Calculated properties

SOGGA predicts that Mg2AlNbO6 (space group Fm-3m) has an average electron effective mass of 0.31 m₀.
AM05 predicts that Ca₆STeSe₄ (space group C2/m) (remark: doubtful) has an average electron effective mass of 0.39 m₀.